Simulation summary

## CuAu-I ordered In0.5Ga0.5As, S(As)–Be(Ga), In/Ga ordered on alternating (001) planes (real alloy mostly random), charge state 0, Cs symmetry
RPBE at r2SCAN's lattice results
defect bond length d_Be-S from a single-k-point calculation in the 64-site supercell: 2.234 Å